Simulation summary

| Formula | System | Theory | Result |
|---|---|---|---|
| gaseous RuCp(SiH3)(CO) | name: carbonyl(cyclopentadienyl)(silyl)ruthenium | ωB97M-V//ωB97X-D3(BJ) | Ru-centred 4d character of the orbital holding the additional electron in the structurally rearranged anion 50 %; C-centred 2p character of the orbital holding the additional electron in the structurally rearranged anion 28 %; Ru-centred 5s character of the orbital holding the additional electron in the structurally rearranged anion 8 %; ⟨r²⟩^(1/2) of the extra electron's orbital in the rearranged anion 1.9 Å |
| gaseous Ru(dmbd)(CO)3 | name: tricarbonyl(2,3-dimethylbutadiene)ruthenium | ωB97M-V//ωB97X-D3(BJ) | Ru-centred 4d character of the orbital holding the additional electron in the structurally rearranged anion 38 %; C-centred 2p character of the orbital holding the additional electron in the structurally rearranged anion 30 %; C-centred 2s character of the orbital holding the additional electron in the structurally rearranged anion 12 %; O-centred 2p character of the orbital holding the additional electron in the structurally rearranged anion 9 %; proportion of the rearranged anion's extra-electron orbital not accounted for by shells occupied in the isolated atoms 8 %; ⟨r²⟩^(1/2) of the extra electron's orbital in the rearranged anion 2.0 Å |